Calculated properties

| Formula | Theory | Remark | Adsorption energy difference between the foot of the step and the terrace (step minus terrace, negative if the step is favored) [eV] |
|---|---|---|---|
| single Ru atom adsorbed at an A-type, square-microfaceted step of Pd(111) | r2SCAN+rVV10 | the adatom is metastable, as it's lower once it enters or rearranges the surface; the slab's magnetism may be an artefact | -1.145 |
| single Co atom adsorbed at an A-type, square-microfaceted step of Zr(0001) | RPBE | the program warned about an electronic state; functionals disagree on its spin; the slab's magnetism may be an artefact | -0.656 |